First-principles data

Compound  Space group  System  Theory  Remark  Result
HfVRe  Imma, no. 74  [001], [100] shear strain component = +3%  PET-MAD-S 1.6 (machine-learned potential)  -  ΔE vs. the undeformed cell 2.863 meV/atom; shear stress 1.889 GPa
ordered HfSe0.75S1.25  Cm, no. 8  -  PET-OMAD-S+D3(BJ) (machine-learned potential)  -  volume per atom 21.2 A^3/atom
InBN2  P-4m2  +1.5% uniaxial strain along [110], other dimensions held  GGA-PBE  without LO-TO splitting  maximum zone-center phonon frequency (no LO-TO splitting) 853 cm-1
WCr3O8  Pm  -1.5% biaxial strain in the (001) plane  optB88-vdW  doubtful: the k-mesh, or the interpolation on it, may be too coarse  net spin moment 0.62 μB per atom